{"compound": "RbIn2UBr6", "space_group": "R3", "method": "r2SCAN+U", "U-projected spin moment magnitude from a calculation with spin-orbit coupling [Bohr magnetons]": 2.68, "total spin moment (SOC included) [μB per formula unit]": 2.90}
{"compound": "MnIrAsO6", "space_group": "P-31c", "method": "r2SCAN+U", "Mn-projected spin moment magnitude from a calculation with spin-orbit coupling [Bohr magnetons]": 4.14, "Ir-projected spin moment magnitude from a calculation with spin-orbit coupling [Bohr magnetons]": 0.62, "total spin moment (SOC included) [μB per formula unit]": 3.15}
{"compound": "WFe2", "space_group": "Fd-3m", "method": "r2SCAN", "Fe-projected spin moment magnitude from a calculation with spin-orbit coupling [Bohr magnetons]": 2.51, "total spin moment (SOC included) [μB per formula unit]": 4.87}
{"compound": "CsCeTeSe", "space_group": "P-3m1", "method": "r2SCAN+rVV10", "Ce-projected spin moment magnitude from a calculation with spin-orbit coupling [Bohr magnetons]": 1.01}
{"compound": "PbMnPaO6", "space_group": "C2", "method": "r2SCAN", "Mn-projected spin moment magnitude from a calculation with spin-orbit coupling [Bohr magnetons]": 3.26}
{"compound": "NbMnIrGa", "space_group": "F-43m", "method": "r2SCAN", "Mn-projected spin moment magnitude from a calculation with spin-orbit coupling [Bohr magnetons]": 3.46}
{"compound": "Li5OsO6", "space_group": "C2/m", "method": "r2SCAN", "Os-projected spin moment magnitude from a calculation with spin-orbit coupling [Bohr magnetons]": 0.37}
{"compound": "V2Rh3Pt3", "space_group": "P-6m2", "method": "r2SCAN", "Rh-projected spin moment magnitude from a calculation with spin-orbit coupling [Bohr magnetons]": 0.21, "total spin moment (SOC included) [μB per formula unit]": 0.22}